Calculated properties

Ca₂VN₃ (space group C2/c, monoclinic), (001) surface plane, terminated by N over Ca; r²SCAN; specific surface energy: 1.20 J/m²
Ta₂NiSe₇ (space group C2/m, monoclinic), V_Se⁰ center, 4i, frac. coords. 0.07 0 0.29, μ_Se at the Se-rich limit; r2SCAN+rVV10; unrelaxed defect formation energy: 1.74 eV; change in net magnetic moment: 0.0 Bohr magnetons
chalcopyrite AgGaSe₂ (space group I4̄2d, tetragonal), Se_Ga center; r2SCAN with HSE06 band edges; number of unpaired electrons in the +1 charge state: 0.00; number of unpaired electrons in the 0 charge state: 1; number of unpaired electrons in the -1 charge state: 0.00
Lu₃Al₅O₁₂ (space group Ia3̄d, cubic); r2SCAN with HSE06 band edges; p-type pinning level above the valence band edge: 0.77 eV; n-type doping limit (E_CBM − E_F): 0.28 eV